Computed values

RPBE predicts that an individual Au atom on the (100) surface of Mo (remark: the same calculation in r2SCAN+rVV10 missed its lab check on barriers) has a lowest-barrier direction's hop activation energy of 0.327 eV and an Ed (hopping, second easiest direction) of 0.387 eV.